Calculated properties

formula & symmetry & system & functional & remark & result \\
\hline
HfO₂ & Pca2₁ & defect pair of a C-on-O substitution and a C-on-O substitution, q = -1, S = 1/2, 4-fold and 4-fold coordinated O sites with mean Hf–O distances of 2.18 and 2.18 Å, approximate C1 symmetry & hybrid DFT (HSE06) & the electron may be partly the host's own & N↑ − N↓ summed over all C atoms 0.62 electrons; N↑ − N↓ summed over all Hf atoms 0.26 electrons; N↑ − N↓ summed over all O atoms 0.13 electrons \\
C & Fd3̄m & Li substitutional, charge -2, spin 1/2, about C3v symmetry, nucleus: Li with 7 C at 1.70 to 2.40 Å, part of the defect, 1.86 Å from the atom with the most spin & r2SCAN on HSE06 geometries & - & contact hyperfine coupling to the lithium-7 nucleus 18.3 MHz; anisotropic ⁷Li hyperfine constant b (A∥ = a + 2b) 5.83 MHz; ⁷Li quadrupolar coupling constant CQ -0.57 MHz; atomic spin population (Voronoi partitioning) 0.081 electrons \\
Ni(CH₂CHCH₂)₂/NiSi(111) adsorption system (Ni/Si-terminated, 2.6 N(CH₃)₂/nm² preadsorbed) & - & cell cross-section 1.16 nm^2 & rev-vdW-DF2 & the layer rearranges into a higher form than its reference, and a lower one may exist & net Bader charge of the adsorbate -1.03 e; adsorbate-induced work function change -0.32 eV; wavenumber of the stiffest harmonic adsorbate mode 3132 1/cm \\
gas-phase abstraction MoCp2Cl2 + CH3 → MoCp2Cl + CH3Cl & - & - & ωB97X-D3(BJ) & - & entropy change of the reaction at 298 K and 1 bar 4.7 J/(mol K); ZPE contribution to the enthalpy of reaction 13.7 kJ mol⁻¹ \\
H loss from SiH₂I₂* to give SiHI₂* and H* on the Si-terminated (101̄2) facet of NbSi₂ already carrying 16.3 F adatoms per nm² & - & cell cross-section 1.53 nm^2 & harmonic transition-state theory on r2SCAN+rVV10//rev-vdW-DF2 & the same calculation in rev-vdW-DF2 missed its lab check on clean surfaces' barriers; the surface itself rearranges; it may split as it lands; the layer has a lower arrangement that the search missed; the layer rearranges into a higher form than its reference, and a lower one may exist; may include a further rebuilding of the surface; only an estimate, as no saddle converged & decadic logarithm of the forward rate coefficient in s⁻¹ at 200 °C -10.8; decadic logarithm of the forward rate coefficient in s⁻¹ at 300 °C -6.6; decadic logarithm of the forward rate coefficient in s⁻¹ at 400 °C -3.7 \\
α-cristobalite SiO₂(101) slab with single (Q3) silanols at a coverage of 4.9 nm⁻² & - & surface O atom (bonded to Si, and to Sb of the adsorbate; 0.4 Å below the adsorbate-free surface's top heavy atom) beside the adsorbed product of the step O-Sb(NMe2)2* + H → O-Sb(NMe2)(NMeCH2)* + H2 (earlier: Sb(NMe2)3 binds at O-H and loses NMe2 as HNMe2), adsorbed at an areal density of 0.61/nm² & r2SCAN ΔSCF on r2SCAN+rVV10 geometries & its lab check passed, but had no case like this; the product may have lower forms; less sure, as electrons probably drifted into a level that the hole pulls down & binding energy Eb of the oxygen 1s level with respect to the vacuum level of the surface without adsorbates (calibrated to one measured line) 536.76 eV; O 1s core-level shift with respect to the substrate line -1.21 eV; relaxation contribution to the O 1s chemical shift with respect to the substrate peak -0.84 eV \\
single CuInP₂S₆-type layer of CuAlP₂Se₆ & - & relaxed from a polar start, dipole up & PBEsol with spin-orbit coupling & not checked against measurements; another form is lower than the polar one & VBM at Γ relative to the vacuum level above -5.253 eV; Γ-point CB edge position vs. top vacuum level -3.900 eV \\
HfZrO4 & Pc & Rh on Hf's site, net spin 1 μB at charge 0 and 0 μB at charge -1 & hybrid DFT (HSE06) & the host also self-traps holes; such values missed their lab check & FWHM at 0 K of the luminescence from hole capture by a centre of charge -1 0.50 eV \\
NH₂- and H-covered AlN(101̄0), each outermost Al bearing one NH₂ and each outermost N one H & - & reaction N-H* + N-Ta(NH2)4* → (N)2Ta(NH2)3* + NH3 (condensation; following N-H* + TaCl5 → N-TaCl4* + HCl and then N-TaCl4* + NH3 → N-TaCl3(NH2)* + HCl and then N-TaCl3(NH2)* + NH3 → N-TaCl2(NH2)2* + HCl and then N-TaCl2(NH2)2* + NH3 → N-TaCl(NH2)3* + HCl and then N-TaCl(NH2)3* + NH3 → N-Ta(NH2)4* + HCl; the grafted Ta is bonded to one N of the surface), periodic surface cell, 0.93 nm² & transition-state theory on rev-vdW-DF2//r2SCAN+rVV10 & not checked against measurements; a surface group had already gained or lost an atom, unlike in the equation; the products lie above the transition state; the starting fragment isn't quite the equation's & base-10 logarithm of the rate constant (s⁻¹) at 100 °C, with an intermediate as the initial state 7.0; base-10 logarithm of the rate constant (s⁻¹) at 200 °C, with an intermediate as the initial state 8.3; base-10 logarithm of the rate constant (s⁻¹) at 300 °C, with an intermediate as the initial state 9.1; base-10 logarithm of the rate constant (s⁻¹) at 400 °C, with an intermediate as the initial state 9.6 \\
amorphous In-Zn oxide (In:Zn = 1:2) & - & Zn atom (bonded to 4 O; 3.94 Å from the defect) at an O vacancy (charge 0; the missing O was bonded to 1 In and 3 Zn; nearest metals Zn at 1.5 Å, Zn at 1.7 Å, Zn at 1.8 Å, In at 2.8 Å and In at 2.9 Å) & DFT (r2SCAN) & such values missed their lab check; a learned potential made the glass & ⁶⁷Zn quadrupole coupling constant (C_Q) 22.8 MHz; quadrupolar asymmetry parameter ηQ 0.36 \\
elementary step (CH₃)₂NNH₂* → N(CH₃)₂* + NH₂* on Ru(0001) at an O precoverage of 9.8 nm⁻² & - & cell cross-section 1.02 nm^2 & harmonic transition-state theory on rev-vdW-DF2 & this method missed its lab check on clean surfaces' barriers; may be too fast, as any rise to the separated fragments isn't counted & decadic logarithm of the forward rate coefficient in s⁻¹ at 200 °C 7.3; decadic logarithm of the forward rate coefficient in s⁻¹ at 300 °C 8.4; decadic logarithm of the forward rate coefficient in s⁻¹ at 400 °C 9.2 \\
added Ir atom in a-SiCN:H (H content 21 at.%) & - & averaged over cells with only the lowest-energy site of each counted & r2SCAN+rVV10 on r2SCAN geometries & not checked against measurements; the glass is a bond-switching model; the guest binds to a flaw of the glass in some cells; inside a band & transition level (3+/+) above Ev -0.19 eV \\
SiBr₃CH₃* → SiBr₂CH₃* + Br* elementary reaction on Si-terminated ZrSi₂ ((021) facet, axes c < a < b) & - & - & harmonic transition-state theory on optB88-vdW//rev-vdW-DF2 & the same calculation in rev-vdW-DF2 missed its lab check on barriers; the saddle is mainly another motion than the bond's breaking & decadic logarithm of the forward rate coefficient in s⁻¹ at 200 °C 10.0; decadic logarithm of the forward rate coefficient in s⁻¹ at 300 °C 10.3; decadic logarithm of the forward rate coefficient in s⁻¹ at 400 °C 10.6; common logarithm of the rate constant of the back reaction in s⁻¹ per site, at 300 °C and unit coverages -4.0; log10 of the reaction probability per gas-surface collision at 300 °C -1.5 \\
ZnGaInO₄ & P2/m & defect pair of a Zn vacancy and a Mg-on-Zn substitution, cation-ordered structure, total magnetic moment 1 μB for q = +1 and 0 μB for q = 0 & DD-r2SCAN & one charge is never the lowest (negative U) & donor level (+/0) above Ev 1.86 eV; donor level (+/0) below Ec 2.22 eV \\
a-WO₃ & - & one Ar atom & r2SCAN+rVV10 & not checked against measurements; a learned potential made the glass; its cells are open ones, with large voids; in some cells counted from a lower form of the glass & binding energy at the deepest site in the host (free gas as zero, negative if bound, median across 3 cells) -0.26 eV; median solution energy over 3 cells with zero-point correction (most favourable site in each, relative to the free gas, negative if bound) -0.25 eV \\
AlAs (F-43m) with O replacing 1.56% of the As atoms (3.4×10²⁰ cm⁻³) & - & ordered doping, neutral 3m-symmetry centers, lattice parameters constrained to undoped r2SCAN values, excluding spin-orbit coupling & TASK on r2SCAN geometries & not checked against measurements; one dopant per cell can't show mixed charge states & number of itinerant carriers in the host bands per dopant 0.00 \\
WC & P6̄m2 & WC-type, (112̄2)[1̄1̄23] shear, other stress components relaxed & RPBE & not checked against measurements & engineering shear strain at peak shear stress 28 % \\
Ge(100)-(2×1), with one H on each dimer atom & - & etch step (*Ge)2(*GeH)Ge(OCH3) + H2O(g) → (*Ge)2Ge(OCH3)(OH) + *GeH2 (H2O breaking the Ge-Ge dimer bond), 1.28 nm² cell & transition-state theory on r2SCAN+rVV10 & this method missed its lab check on barriers & base-10 logarithm of the reaction rate in s⁻¹ per unoccupied site, starting from the gaseous reactant at 1 Torr and 25 °C -12.1; base-10 logarithm of the reaction rate in s⁻¹ per unoccupied site, starting from the gaseous reactant at 1 Torr and 250 °C -5.7; base-10 logarithm of the reaction rate in s⁻¹ per unoccupied site, starting from the gaseous reactant at 1 Torr and 600 °C -2.1; decadic logarithm of the barrier-crossing rate constant in s⁻¹ from the adsorbed state at 25 °C -9.1; decadic logarithm of the barrier-crossing rate constant in s⁻¹ from the adsorbed state at 250 °C 0.0; decadic logarithm of the barrier-crossing rate constant in s⁻¹ from the adsorbed state at 600 °C 4.8 \\
OH⁻ etching of the Si–Sb bond of Si(OH)₃–SbH₂ in water, a cluster representation of antimony-doped silicon & - & 3 extra explicit H2O, [etchant] = 1 M, associative pathway & ωB97M-V/C-PCM//B3LYP-D4 & this method missed its lab check; the change with temperature is unreliable & common logarithm of the transition-state theory (TST) rate per bond per second in 1 molar etchant at 80 °C 4.7 \\
the reaction O2* → 2 O* on Rh(211) precovered with 1.7 (EtCp) per nm² & - & 1.78 nm² cell & r2SCAN+rVV10//rev-vdW-DF2 & the same calculation in rev-vdW-DF2 missed its lab check on clean surfaces' barriers; it may split as it lands; the slab's lower magnetic state isn't used & Ea from the adsorbed reactant 0.25 eV \\
fully H-covered 4H-SiC(0001) (one adatom on each surface Si site) & - & F atom (in HF, which has no bond to the surface; bonded to H; donating an H bond to F) of reacted F2 (split into F (on Si) and HF (with H from the slab, with no bond to the surface)), adsorbed at an areal density of 1.02/nm² & r2SCAN+rVV10 & other products may be lower & interatomic distance between bonded F and H atoms 0.93 Å; d(H···F) of the donated H-bond 1.79 Å; height relative to the topmost heavy atom of the surface before adsorption 3.6 Å \\
gaseous aminotrimethylsilane (SiMe3(NH2)) & - & N atom (bonded to 2 H and Si), isolated gas-phase molecule & all-electron r2SCAN ΔSCF on r2SCAN+rVV10 geometries & - & N 1s binding energy shift relative to N bonded to 3 H in gas-phase NH₃ -1.46 eV \\
Cu2O & Pn-3m & Cl on O's site, net spin 1 μB at charge 0 and 0 μB at charge -1, in a metastable form at charge -1 & DFT (r2SCAN) & it has rearranged away from the named sites; one charge is never the lowest (negative U); such values missed their lab check & relaxation energy in charge state 0, from the equilibrium geometry of charge state -1 0.17 eV; Huang–Rhys factor for lattice relaxation after the charge-state change -1 → 0, evaluated in charge state 0 14; effective vibrational energy ħΩ of the charge 0 state along the 0/-1 configuration coordinate 10 meV; relaxation energy in charge state -1, from the equilibrium geometry of charge state 0 0.13 eV; Huang–Rhys factor for lattice relaxation after the charge-state change 0 → -1, evaluated in charge state -1 13; effective vibrational energy ħΩ of the charge -1 state along the 0/-1 configuration coordinate 7 meV \\
vapor-phase abstraction reaction of Al(C₂H₅)₃ with hydrogen atoms producing Al(C₂H₄)(C₂H₅)₂ and H₂ & - & - & transition-state theory with Eckart tunneling on ωB97M-V//ωB97X-D3(BJ) & - & log₁₀[k∞(100 °C)/(cm³ molec⁻¹ s⁻¹)] -12.8; log₁₀[k∞(200 °C)/(cm³ molec⁻¹ s⁻¹)] -12.4; log₁₀[k∞(300 °C)/(cm³ molec⁻¹ s⁻¹)] -12.1; log₁₀[k∞(400 °C)/(cm³ molec⁻¹ s⁻¹)] -11.9 \\
V_O with 2 N substituting for 2 adjacent O, near the amorphous HfO₂/amorphous In₂O₃ interface & - & in the amorphous HfO₂, 1.0 Å away from interface 1 & TASK & one site in one model; involves a charge at which two N have bonded as N2 or its anion; the defect moves or rebonds away from this site; includes a wider rearrangement of the stack; an unsure charge correction; its depth differs with its charge; the same calculation in HSE06 missed its lab check & ε(+5/+2) − E_VBM, a-In₂O₃ 1.90 eV \\
amorphous Ga-Zn oxide (Ga:Zn = 5:1) & - & Ga atom (bonded to 5 O at 1.87 to 2.09 Å), defect-free, quenched sample 3 & HSE06 on r2SCAN geometries & such values missed their lab check; a learned potential made the glass & ⁷¹Ga quadrupolar coupling constant C_Q 16.1 MHz \\
indium gallium oxide (amorphous, 2 In per 1 Ga) & - & O atom (bonded to 2 In and 1 Ga at 1.80 to 2.11 Å), melt-quench model no. 6, without defects & DFT (r2SCAN) & such values missed their lab check; a learned potential made the glass & ¹⁷O quadrupole coupling constant (C_Q) 5.67 MHz; quadrupolar asymmetry parameter ηQ 0.38 \\
CH2OH adsorbed on Mo(110) precovered with 2.3 acac per nm² & - & 1.75 nm² cell, acac: acetylacetonate & rev-vdW-DF2 & this method missed its lab check on clean surfaces; the layer has a lower arrangement that the search missed & ΔE_form with CH₄, H₂O and H₂ gases as the energy reference 0.86 eV \\
reaction H₂O* + Cl* → HCl* + OH* on Ir(111) precovered with 7.8 Cl per nm² & - & cell cross-section 1.03 nm^2 & r2SCAN+rVV10//rev-vdW-DF2 & the same calculation in rev-vdW-DF2 missed its lab check on clean surfaces' barriers; the layer rearranges into a higher form than its reference, and a lower one may exist; the barrier may be too high, as the path starts above the reactants' lowest state; the search may have missed a lower arrangement of the layer & activation energy Ea (reference: reactants adsorbed separately) 1.48 eV; reverse activation energy relative to the separately adsorbed products 0.14 eV \\
gaseous Sn(NMe2)2 & - & name: bis(dimethylamido)tin & G0W0@ωB97X-D3(BJ)//ωB97X-D3(BJ) & not checked against measurements & vertical ionization energy from occupied level 8 (counted from the HOMO, degenerate levels as one) 14.9 eV; vertical ionization energy from occupied level 9 (counted from the HOMO, degenerate levels as one) 15.3 eV; vertical ionization energy from occupied level 10 (counted from the HOMO, degenerate levels as one) 16.5 eV; vertical ionization energy from occupied level 11 (counted from the HOMO, degenerate levels as one) 19.7 eV; vertical ionization energy from occupied level 12 (counted from the HOMO, degenerate levels as one) 20.1 eV; vertical ionization energy from occupied level 13 (counted from the HOMO, degenerate levels as one) 22.6 eV \\
pristine β-Si₃N₄(101̄0) & - & C atom (bonded to 3 H and C; C-C 1.53 Å) of intact adsorbed ZnEt2, adsorbed at an areal density of 0.76/nm² & HSE06 ΔSCF on r2SCAN+rVV10 geometries & not checked against measurements; at best metastable, as a reacted form is lower & C 1s CLS referenced to C bonded to 3 H and C in the free ZnEt2 molecule -1.32 eV \\
an extra Co atom in amorphous SiO2 with one OH group to six Si & - & charge +2, Fermi level at mid-gap, mean over cells' lowest sites & PBEsol on r2SCAN geometries & not checked against measurements; the glass is a bond-switching model & E_sol (ref. bulk Co) 4.20 eV; solution energy relative to an isolated Co atom -1.62 eV \\